{"compound": "orthorhombic Pt2NiAg2Cu7", "space_group": "Pmmm", "system": "-3.6% biaxial strain in the (001) plane, other dimensions held", "method": "SevenNet-0 (machine-learned potential)", "strain-induced change in total energy [meV per atom]": 39.78, "average in-plane stress (tensile positive) [GPa]": -15.01}
{"compound": "tetragonal BaSrHf2O6", "space_group": "P4/mmm", "system": "+1% uniaxial strain along [001]", "method": "PBEsol", "strain-induced change in total energy [meV per atom]": 1.292, "axial stress under uniaxial loading (tensile positive) [GPa]": 3.102}